At the HSE06 on r²SCAN geometries level, a Ga atom (bonded to 4 O; 3.48 Å from the defect) at an O vacancy (charge +2; the missing O was bonded to 1 In, 1 Ga and 1 Zn; nearest metals In at 2.2 Å, Zn at 2.7 Å, Ga at 2.8 Å, Zn at 3.0 Å and Zn at 3.2 Å) in low-density amorphous structure of InGaZnO4 at 5.24 grams per cubic centimetre (remark: such values missed their lab check; a learned potential made the glass) shows a C_Q(⁷¹Ga) of 17.6 MHz.
According to HSE06 on r²SCAN geometries, an O atom (neighbours Zn at 1.92 Å (which has 4 O), Zn at 1.95 Å (4 O), In at 2.20 Å (5 O), In at 2.28 Å (5 O); 2.63 Å from the defect) at an O vacancy holding two H (charge +1; as two H on metals; the missing O was bonded to 1 In, 1 Ga and 2 Zn; nearest metals In at 1.8 Å, Zn at 2.2 Å, Zn at 2.2 Å, Ga at 2.3 Å and Zn at 3.5 Å) in amorphous In-Ga-Zn-O (In:Ga:Zn = 2:1:1) (remark: a learned potential made the glass; the structure isn't a minimum in HSE06; this form is never the stable one in HSE06) has a contact hyperfine parameter for O-17 of -13.5 MHz, a ¹⁷O hyperfine tensor eigenvalue closest to zero of -1.4 MHz, a principal ¹⁷O hyperfine coupling constant of intermediate magnitude of -1.7 MHz and an oxygen-17 principal hyperfine parameter A of largest magnitude of -37.3 MHz.
At the r²SCAN + Boltzmann transport with a constant mean free path level, rhombohedral Li8 Pb3 (R-3m, rhombohedral) (r2SCAN structure) (remark: not checked against measurements) shows a transverse Lorentz-force magnetoresistance Δρ/ρ (mean over three axes, B × MFP = 100 T nm) of 1.7 %, a transverse Lorentz-force magnetoresistance Δρ/ρ (mean over three axes, B × MFP = 1000 T nm) of 51 %, a longitudinal orbital MR (three-axis average, field × mean free path = 100 T nm) of 0.68 % and a longitudinal orbital MR (three-axis average, field × mean free path = 1000 T nm) of 25 %.
At the transition-state theory on rev-vdW-DF2//r²SCAN+rVV10 level, WCl5 adsorbed on a full inhibitor layer of bis(dimethylamino)dimethylsilane (bound by SiMe2(NMe2)2 + H* → SiC4H12N* + C2H7N; 1.8 per nm²), less one molecule per cell, on OH-terminated amorphous Al2O3 (7.2 OH nm⁻²) (1.11 nm² cell) (remark: not checked against measurements; one patch of a glass that a learned potential made; the slab has a lower form; with estimated vibrations) shows an Arrhenius activation energy of molecular desorption at 400 °C of 1.51 eV, a log10(k_des/s⁻¹) for molecular desorption at 250 °C of 3.5, a log10(k_des/s⁻¹) for molecular desorption at 400 °C of 6.8 and a log10(k_des/s⁻¹) for molecular desorption at 550 °C of 8.8.
According to harmonic transition-state theory on optB88-vdW//rev-vdW-DF2, the elementary step CH3CCH2* → CH3CCH* + H* at the Ni/Si-terminated (111) surface of NiSi (remark: the same calculation in rev-vdW-DF2 missed its lab check on barriers) has a log10 of the forward rate constant in s⁻¹ at 200 °C of -0.4, a log10 of the forward rate constant in s⁻¹ at 300 °C of 2.1, a log10 of the forward rate constant in s⁻¹ at 400 °C of 3.8 and a log10 of the backward rate constant in site⁻¹ s⁻¹ at 300 °C and unit coverages of 2.4.
At the transition-state theory on optB88-vdW//r²SCAN+rVV10 level, the reaction RuO4 → RuO3* + O* on clean (110) surface of tungsten (1.13 nm² cell, gas at 10 Pa) (remark: r2SCAN+rVV10 missed its lab check on sticking probabilities; a higher saddle may lie on the way; a lower, reacted state exists; an upper limit; no saddle was found; other bonds change too) shows a log10 of the net rate per site in s⁻¹ at 150 °C, ignoring competing reactions of 4.3, a log10 of the net rate per site in s⁻¹ at 250 °C, ignoring competing reactions of 4.3, a log10 of the net rate per site in s⁻¹ at 350 °C, ignoring competing reactions of 4.2 and a log10 of the net rate per site in s⁻¹ at 450 °C, ignoring competing reactions of 4.2.
At the GGA-PBEsol level, polar orthorhombic (Pca21) Hf0.5Zr0.5O2 with Co on 3.12% of the cation sites and compensating vacancies on 1.56% of the O sites (stress-free, one quasi-random Zr16Hf15CoO63 cell, single domain, axis 1 the long one and 3 along the polarization as counted from fluorite) (remark: not checked against measurements) shows a second-order elastic constant C44 of 79 GPa, a second-order elastic constant C55 of 78 GPa and a second-order elastic constant C66 of 115 GPa.
At the r²SCAN+rVV10 level, the monoclinic P21/c phase of Hf0.5Zr0.5O2 with 3.12% uncompensated vacancies on the O sublattice (clamped to the polar phase's (111) plane at +2% biaxial strain, in its own lowest orientation, one quasi-random Hf16Zr16O62 cell) (remark: not checked against measurements) shows a tr(ε^S)/3 (static, relative) of 20.1, a static ε^S33 in the film frame, long axis at ~55° and twofold axis at ~55° to the film normal, normal within the obtuse monoclinic angle of 20.7, a mean high-frequency relative permittivity of 5.31, a lowest principal static dielectric constant at constant strain of 17.5, an intermediate principal static κ at fixed strain of 20.9 and a largest principal static dielectric constant at fixed strain of 21.9.